Si–O bond cleavage in Si(OH)3-OH by H2O in the aqueous phase, associative mechanism, in pure water, 6 extra water molecules treated explicitly
functional: r²SCAN-D4/SMD//B3LYP-D4
remark: this method missed its lab check; in ωB97M-V/SMD it lies below a neighboring minimum, so is no barrier from that side
free energy of TS1 (Si–O formation with H transfer) relative to the isolated reactants at 25 °C: 57.2 kJ mol⁻¹

the aqueous cleavage of the V-O bond of VO(OH)2-OVO(OH)2 (a cluster model of V2O5) by HCl, 3 further explicit waters, etchant at 1 mol/L, its parts already together, a path on which the metal first binds the new group
functional: PBE0-D3(BJ)/SMD//B3LYP-D4
remark: this method missed its lab check; includes the metal's uptake of water; the metal may hold too few waters; forms with a further bridge, which can be much lower, were left out
Gibbs energy of activation Δ‡G for TS1 measured from the isolated reactants (formation of the V-Cl bond, 25 °C): 44.6 kJ mol⁻¹
G_rel of the 1st intermediate (intact bond, new metal-bound group other than H2O, T = 25 °C, referenced to separated reactants): -6.0 kJ mol⁻¹
Gibbs free energy of the second transition state (H transfer) relative to the separated reactants at 25 °C: 35.1 kJ mol⁻¹
free energy of intermediate 2, with the bond unbroken and a new non-aqua ligand on the metal centre, relative to the isolated reactants at 25 °C: 31.8 kJ mol⁻¹
free energy at 25 °C of the third activated complex (cleavage of the V-O bond) with the separated reactants taken as zero: 49.1 kJ mol⁻¹

cleavage of the Hf–O bond by H3PO4 in water for the Hf(OH)2F-OHf(OH)3 cluster model of HfO2, 3 extra explicit H2O, [etchant] = 1 M, incoming ligand coordinates to the metal first
functional: PBE0-D3(BJ)/SMD//B3LYP-D4
remark: this method missed its lab check; includes the metal's uptake of water; the metal may hold too few waters; forms with a further bridge, which can be much lower, were left out
Gibbs energy of activation Δ‡G for TS1 measured from the isolated reactants (formation of the Hf-O bond, 25 °C): -85.4 kJ mol⁻¹
G_rel of the 1st intermediate (intact bond, new metal-bound group other than H2O, T = 25 °C, referenced to separated reactants): -137.7 kJ mol⁻¹
Gibbs free energy of the second transition state (H transfer) relative to the separated reactants at 25 °C: -121.4 kJ mol⁻¹
free energy of intermediate 2, with the bond unbroken and a new non-aqua ligand on the metal centre, relative to the isolated reactants at 25 °C: -131.1 kJ mol⁻¹
free energy at 25 °C of the third activated complex (cleavage of the Hf-O bond) with the separated reactants taken as zero: -93.9 kJ mol⁻¹

H2SO5-induced Si–C bond oxidation in aqueous medium for a cluster mimicking low-k SiOC:H (Si(OH)2F-CH3), extra explicit H2O: 3, etchant: 1 M and preassociated, oxidation: multistep
functional: ωB97M-V/C-PCM//B3LYP-D4
remark: this method missed its lab check; in ωB97M-V/SMD it lies below a neighboring minimum, so is no barrier from that side
free energy of TS1 with respect to the isolated reactants at 25 °C (Si–O formation with 2 H transfers): 59.5 kJ mol⁻¹

Si-Si bond cleavage in SiF3-SiH2F (a cluster model of silicon) by OH⁻ in aqueous solution, plus 3 explicit H2O, etchant conc. 1 M, proceeding associatively
functional: PBE0-D3(BJ)/SMD//B3LYP-D4
remark: this method missed its lab check; no saddle was found, so a constrained structure stands in for it
Gibbs energy of activation Δ‡G for TS1 measured from the isolated reactants (formation of the Si-O bond, 25 °C): 34.1 kJ mol⁻¹

the aqueous cleavage of the Si-N bond of Si(CH3)2(NH2)-NHSiH3 (a cluster model of SiCN) by H3PO4 with H3O⁺, 3 further explicit waters, etchant at 1 mol/L, its parts already together, associative path
functional: PBE0-D3(BJ)/SMD//B3LYP-D4
remark: this method missed its lab check; the vibrations don't confirm a saddle
Gibbs energy of activation Δ‡G for TS1 measured from the isolated reactants (formation of the Si-O bond, 25 °C): -15.9 kJ mol⁻¹

the aqueous cleavage of the Ge-Ge bond of Ge(OH)-Ge at a corner of a ten-atom cage cut from germanium and capped with H, as on a (111) face (a cluster model of germanium) by F⁻, 3 further explicit waters, etchant at 1 mol/L, direct path with no adduct
functional: ωB97M-V/SMD//B3LYP-D4
remark: this method missed its lab check; no saddle was found, so a constrained structure stands in for it
Gibbs free energy of the first transition state (Ge-F bond formation and Ge-Ge bond cleavage) relative to the separated reactants at 25 °C: 108.5 kJ mol⁻¹

scission of the Si-N bond of SiF3-N(SiH3)2 (a Si3N4 model cluster) by OH⁻ in aqueous solution, plus 6 explicit H2O, etchant conc. 1 M, proceeding associatively
functional: ωB97M-V/C-PCM//B3LYP-D4
remark: this method missed its lab check; no saddle was found, so a constrained structure stands in for it
free energy of TS1 with respect to the isolated reactants at 25 °C (Si–O formation with 2 H transfers): 33.6 kJ mol⁻¹

oxidation of the Al–P bond in the AlP cluster model Al(OH)2(H2O)-PH2 by Br2 in aqueous solution, 3 additional explicit water molecules, 1 M etchant, stepwise oxidation
functional: r²SCAN-D4/SMD//B3LYP-D4
remark: this method missed its lab check; no saddle was found, so a constrained structure stands in for it; in ωB97M-V/SMD it lies below a neighboring minimum, so is no barrier from that side; includes the metal's uptake of water; the metal may hold too few waters
Gibbs energy of TS-1 relative to the free reactants, P-Br forms and Br-Br breaks, at 25 °C: -12.8 kJ mol⁻¹
G_rel(TS2) at 25 °C (Al–P bond rupture, isolated reactants = 0): -205.6 kJ mol⁻¹

cleavage of the Si–Ge bond by HF in water for the Si(GeH3)(SiH3)(OH)-GeH3 cluster model of SiGe, plus 3 explicit H2O, etchant conc. 1 M, proceeding associatively
functional: ωB97M-V/SMD//B3LYP-D4
remark: this method missed its lab check; in ωB97M-V/SMD it lies below a neighboring minimum, so is no barrier from that side
free energy of TS1 with respect to the isolated reactants at 25 °C (Si–F formation with 2 H transfers): 56.9 kJ mol⁻¹

cleavage of the Al–P bond by H3PO4 in water for the Al(OH)2(H2O)-PH2 cluster model of AlP, 3 extra explicit H2O, [etchant] = 1 M, incoming ligand coordinates to the metal first
functional: PBE0-D3(BJ)/SMD//B3LYP-D4
remark: this method missed its lab check; in ωB97M-V/SMD it lies below a neighboring minimum, so is no barrier from that side; includes the metal's uptake of water; the metal may hold too few waters
free energy of TS1 (Al–O formation with H transfer) relative to the isolated reactants at 25 °C: -5.9 kJ mol⁻¹
relative Gibbs energy of TS2 (3 H transfers, 25 °C, separated reactants = 0): -7.9 kJ mol⁻¹
ΔG(isolated reactants → Al–P cleavage TS4) at 25 °C: -85.1 kJ mol⁻¹

neutral aqueous hydrolysis of Si(OH)3-F at the Si–F bond, no added explicit water, 1 mol L⁻¹ etchant, associative reaction path
functional: ωB97M-V/C-PCM//B3LYP-D4
remark: this method missed its lab check; in ωB97M-V/SMD it lies below a neighboring minimum, so is no barrier from that side
Gibbs energy of activation Δ‡G for TS1 measured from the isolated reactants (formation of the Si-O bond, 25 °C): 34.1 kJ mol⁻¹